Relaxed structures from a DFT study of C on S's site next to Re on Mo's site in MoS2 (P63/mmc); 2H polytype, at the measured lattice

They can include metastable forms, forms that only their symmetry keeps from distorting, and reference structures, such as a clean host or a free molecule. Many lattices were held, and may come from another functional. Learned potentials proposed many of the starting structures, and made any amorphous part.

A supercell with the defect (1 C, 39 Mo, 1 Re and 79 S atoms, charge -1), relaxed in r2SCAN:
120
Lattice="12.676 0 0 1.5845 -2.7444 -12.324 1.5845 13.7222 0" pbc="T T T"
S 6.298 -1.812 -10.802
S 9.507 -1.827 -10.813
S 12.714 -1.812 -10.803
S 4.734 0.869 -10.794
S 7.919 0.911 -10.805
S 11.096 0.914 -10.805
S 14.278 0.87 -10.794
S 3.167 3.648 -10.807
S 6.333 3.648 -10.809
S 9.506 3.663 -10.81
S 12.683 3.654 -10.81
S 4.752 6.399 -10.809
S 7.914 6.415 -10.816
S 11.092 6.412 -10.81
S 14.268 6.416 -10.815
S 3.223 9.198 -10.79
S 6.282 9.197 -10.79
S 9.493 9.161 -10.811
S 12.689 9.162 -10.812
C 3.168 -1.826 -10.286
Mo 7.924 -0.912 -9.25
Mo 11.089 -0.91 -9.251
Mo 9.507 1.833 -9.254
Mo 12.676 1.826 -9.25
Mo 4.751 4.568 -9.255
Mo 7.919 4.582 -9.258
Mo 11.094 4.578 -9.259
Mo 14.262 4.582 -9.257
Mo 3.18 7.309 -9.254
Mo 6.325 7.308 -9.255
Mo 9.5 7.328 -9.26
Mo 12.683 7.33 -9.26
Mo 7.912 10.079 -9.256
Mo 11.091 10.067 -9.259
Mo 14.27 10.08 -9.256
Re 4.752 10.217 -9.253
Mo 1.652 -0.958 -9.21
Mo 4.685 -0.958 -9.208
Mo 3.167 1.823 -9.247
Mo 6.338 1.822 -9.249
S 1.584 0.916 -7.687
S 4.751 0.915 -7.686
S 7.925 0.915 -7.699
S 11.09 0.918 -7.7
S 3.165 3.659 -7.699
S 6.339 3.657 -7.702
S 9.507 3.668 -7.705
S 12.679 3.664 -7.703
S 4.753 6.396 -7.7
S 7.918 6.414 -7.701
S 11.092 6.414 -7.71
S 14.263 6.416 -7.701
S 3.207 9.175 -7.721
S 6.298 9.175 -7.721
S 9.496 9.156 -7.706
S 12.686 9.157 -7.705
S 7.926 11.891 -7.687
S 11.091 11.891 -7.698
S 14.255 11.892 -7.688
S 4.753 11.897 -7.537
S 1.584 -0.914 -4.63
S 4.754 -0.913 -4.629
S 7.923 -0.914 -4.632
S 11.094 -0.914 -4.631
S 3.17 1.829 -4.632
S 6.337 1.828 -4.632
S 9.508 1.829 -4.634
S 12.676 1.829 -4.633
S 1.586 4.572 -4.634
S 4.752 4.572 -4.634
S 7.922 4.574 -4.636
S 11.093 4.573 -4.635
S 3.169 7.32 -4.635
S 6.337 7.321 -4.635
S 9.508 7.32 -4.637
S 12.677 7.319 -4.636
S 4.753 10.063 -4.628
S 7.921 10.065 -4.634
S 11.093 10.065 -4.635
S 14.263 10.064 -4.633
Mo 1.585 0.916 -3.078
Mo 4.752 0.917 -3.073
Mo 7.923 0.916 -3.077
Mo 11.094 0.916 -3.076
Mo 3.169 3.658 -3.077
Mo 6.338 3.66 -3.08
Mo 9.507 3.66 -3.081
Mo 12.677 3.658 -3.078
Mo 1.585 6.403 -3.08
Mo 4.753 6.404 -3.08
Mo 7.923 6.405 -3.082
Mo 11.092 6.404 -3.082
Mo 3.169 9.148 -3.076
Mo 6.338 9.149 -3.076
Mo 9.507 9.15 -3.081
Mo 12.677 9.149 -3.08
Mo 4.752 11.895 -3.075
Mo 7.922 11.894 -3.076
Mo 11.093 11.894 -3.078
Mo 14.262 11.894 -3.075
S 3.164 1.829 -1.517
S 6.339 1.832 -1.522
S 9.508 1.833 -1.524
S 12.68 1.829 -1.519
S 1.584 4.574 -1.523
S 4.754 4.574 -1.524
S 7.923 4.576 -1.526
S 11.092 4.575 -1.526
S 3.169 7.317 -1.524
S 6.339 7.318 -1.525
S 9.508 7.319 -1.528
S 12.676 7.319 -1.526
S 1.584 10.063 -1.522
S 4.753 10.064 -1.52
S 7.925 10.063 -1.524
S 11.092 10.063 -1.525
S 3.169 12.815 -1.517
S 6.337 12.809 -1.519
S 9.508 12.809 -1.523
S 12.678 12.809 -1.521

A supercell with the defect (39 Mo, 1 Re and 80 S atoms, charge +1), relaxed in r2SCAN:
120
Lattice="12.676 0 0 1.5845 -2.7444 -12.324 1.5845 13.7222 0" pbc="T T T"
S 3.152 -1.815 -10.789
S 6.334 -1.82 -10.797
S 9.509 -1.82 -10.797
S 12.69 -1.815 -10.789
S 4.755 0.922 -10.801
S 7.921 0.923 -10.799
S 11.087 0.922 -10.801
S 14.259 0.901 -10.789
S 3.167 3.658 -10.798
S 6.338 3.665 -10.799
S 9.505 3.667 -10.798
S 12.675 3.658 -10.798
S 4.752 6.405 -10.798
S 7.92 6.412 -10.797
S 11.092 6.409 -10.796
S 14.259 6.404 -10.798
S 3.167 9.148 -10.8
S 6.333 9.157 -10.798
S 9.506 9.157 -10.797
S 12.678 9.157 -10.797
Re 1.583 -0.909 -9.242
Mo 4.747 -0.905 -9.243
Mo 7.921 -0.904 -9.243
Mo 11.095 -0.905 -9.242
Mo 3.168 1.827 -9.243
Mo 6.337 1.836 -9.243
Mo 9.505 1.837 -9.243
Mo 12.674 1.828 -9.242
Mo 4.752 4.574 -9.243
Mo 7.921 4.582 -9.243
Mo 11.091 4.576 -9.242
Mo 14.259 4.573 -9.242
Mo 3.167 7.32 -9.243
Mo 6.333 7.326 -9.243
Mo 9.506 7.326 -9.243
Mo 12.678 7.325 -9.243
Mo 4.746 10.071 -9.243
Mo 7.919 10.073 -9.243
Mo 11.093 10.073 -9.243
Mo 14.265 10.071 -9.243
S 1.583 0.902 -7.695
S 4.755 0.923 -7.684
S 7.921 0.924 -7.686
S 11.087 0.923 -7.684
S 3.167 3.658 -7.687
S 6.338 3.666 -7.687
S 9.505 3.667 -7.687
S 12.675 3.659 -7.687
S 4.752 6.405 -7.688
S 7.92 6.413 -7.688
S 11.092 6.409 -7.689
S 14.259 6.405 -7.688
S 3.168 9.149 -7.685
S 6.333 9.158 -7.688
S 9.506 9.157 -7.689
S 12.678 9.157 -7.688
S 4.737 11.907 -7.696
S 7.918 11.903 -7.688
S 11.093 11.902 -7.688
S 14.274 11.907 -7.696
S 1.585 -0.917 -4.634
S 4.754 -0.918 -4.635
S 7.923 -0.917 -4.636
S 11.092 -0.918 -4.636
S 3.169 1.827 -4.636
S 6.338 1.827 -4.636
S 9.507 1.827 -4.636
S 12.677 1.827 -4.637
S 1.585 4.572 -4.636
S 4.754 4.572 -4.636
S 7.923 4.572 -4.636
S 11.091 4.572 -4.636
S 3.169 7.316 -4.636
S 6.338 7.316 -4.636
S 9.507 7.316 -4.636
S 12.676 7.317 -4.636
S 4.754 10.061 -4.635
S 7.923 10.061 -4.636
S 11.092 10.061 -4.636
S 14.261 10.061 -4.635
Mo 1.585 0.913 -3.082
Mo 4.754 0.913 -3.082
Mo 7.923 0.912 -3.082
Mo 11.092 0.913 -3.083
Mo 3.169 3.657 -3.081
Mo 6.338 3.657 -3.081
Mo 9.507 3.657 -3.082
Mo 12.676 3.657 -3.083
Mo 1.585 6.402 -3.082
Mo 4.754 6.402 -3.081
Mo 7.923 6.402 -3.082
Mo 11.092 6.402 -3.082
Mo 3.169 9.146 -3.081
Mo 6.338 9.146 -3.081
Mo 9.507 9.146 -3.082
Mo 12.676 9.146 -3.081
Mo 4.754 11.891 -3.08
Mo 7.923 11.89 -3.081
Mo 11.092 11.891 -3.082
Mo 14.261 11.891 -3.08
S 3.169 1.828 -1.527
S 6.338 1.827 -1.527
S 9.507 1.827 -1.528
S 12.676 1.828 -1.529
S 1.584 4.572 -1.528
S 4.754 4.572 -1.527
S 7.923 4.572 -1.528
S 11.092 4.572 -1.528
S 3.169 7.317 -1.527
S 6.338 7.317 -1.527
S 9.507 7.317 -1.527
S 12.676 7.317 -1.528
S 1.585 10.061 -1.527
S 4.754 10.061 -1.527
S 7.923 10.061 -1.527
S 11.092 10.061 -1.527
S 3.169 12.806 -1.527
S 6.339 12.806 -1.527
S 9.507 12.806 -1.527
S 12.676 12.806 -1.527
